Cu3Au (I4/mmm) | r2SCAN meta-GGA | density of states within about 0.2 eV of the Fermi level 0.276 states/eV per atom | mean Fermi velocity 10.81 10⁵ m/s
NiBaO2 (P3_121) | DFT (PBEsol) | elastic Debye temperature 308.3 K
CrV4(10-11) surface (R-3m), 10.3 Å film | DFT (PBEsol) | density of states within about 0.2 eV of the Fermi level 1.281 states/eV per atom
Mo2TaTi2(0001) surface (R-3m), 13.9 Å film | DFT-LDA | surface energy 2.6 J/m²
orthorhombic BiF3(1 0 0) surface, 16.3 Å film | r²SCAN+D4 | ionization potential 7.5 eV
ZnCd4Se2Te3(11-20) surface (R3m), 8.8 Å film | r2SCAN meta-GGA | ionization potential 5.7 eV
Zn4SeTe2S (Cm) | Stillinger-Weber (force field) | bulk modulus 83 GPa
VNbTa2S10 (Pm) | r²SCAN+D3(BJ)+SOC | volume 27 Å³ per atom
Ni4Co3 (I4/mmm), Ag(Ni) center (site 2 of 2), 25% Ag | r2SCAN meta-GGA | density of states within about 0.4 eV of the Fermi level 0.914 states/eV per atom | spin polarisation near the Fermi level -70.27 % | net spin moment of the cell 7.612 μB | largest spin moment on one atom 2.006 μB
TiBaAs2O8 (P-3), N(O) center (4-fold site), 1 in 24 | r2SCAN meta-GGA | net spin moment of the cell 1 μB | largest spin moment on one atom 0.647 μB
Li2BaSrBi2 (P-3m1), (11-20) surface, 7.4 Å film | r2SCAN meta-GGA | electron affinity 2.8 eV
SnPO3F (P2_1/c), two-dimensional crystal, 1 layer | DFT-LDA (remark: doubtful: it includes the strain energy of another functional's geometry) | energy of formation -2.3 eV per atom